DFT results

We ran HSEsol on a PbAu2Y2(1 0 0) slab (P4_2/mnm, no. 136) (15.9 Å film) and found that its work function is 3.6 eV.
When a CoTi4(1 0 0) slab (I4/m, no. 87) (3.5 Å film) is calculated with DFT (LDA), the work function is 3.5 eV.
We ran DFT-PBEsol on a Zr4C2SbS(11-20) slab (P-6m2, no. 187) (5.1 Å film) and found that its work function is 3.7 eV.
We ran HSEsol+SOC on an Al3RuTa2(10-10) slab (P6_3/mmc, no. 194) (8.8 Å film) and found that its work function is 4.2 eV.
When a (110)-oriented film of Bi4CuAu5 (about 12 Å thick, with As for the outermost Bi) is calculated with DFT-HSE06, the work function is 4.7 eV.
We ran DFT-r2SCAN on a (11-20)-oriented film of ZnMn2C (about 8 Å thick (on the ordered crystal's own axes)) (remark: doubtful) and found that its work function is 4.1 eV.
We ran BLYP on a (110) film of ZrTiO4 (about 7 Å thick ({100} on the underlying tetragonal axes), with Se for the outermost O) and found that its work function is 5.1 eV.
We ran HSE12 on the (10-11) surface of Ta7V6 (R-3m) (8.6 Å film) and found that its work function is 4.1 eV.